Q: What does HISS give for Fe6BGe2 (space group P-62m) (remark: doubtful: the cell isn't fully relaxed)?
A: The volume is 12.5 Å³/atom.

Task: estimate the DFT-PBEsol result for BAlAs₂ (space group No. 25) (+3% biaxial strain parallel to (001)).
Answer: volume 18.4 Å³/atom